Computed values

Compound; Symmetry; Theory; Ideal PCE at 0.5 μm absorber thickness (direct transitions only) [%]
C13H5F5O2; P21; r2SCAN+rVV10 shifted to the HSE06 gap; 4.7
C28H34N4O4; P-1; r2SCAN+rVV10 shifted to the HSE06 gap; 0.9